Computed values

HSE06-D3(BJ)//r2SCAN+rVV10 gives HfCl4 adsorbed on a full inhibitor layer of tris(dimethylamino)(methyl)silane (bound by SiMe(NMe2)3 + H* → SiC5H15N2* + C2H7N; 1.4 per nm²), less one molecule per cell, on amorphous SiO2 with 4.1 OH per nm² (1.45 nm² cell) (remark: not checked against measurements; one patch of a glass that a learned potential made; the slab has a lower form) a non-dissociative adsorption energy (negative if bound) of -1.54 eV.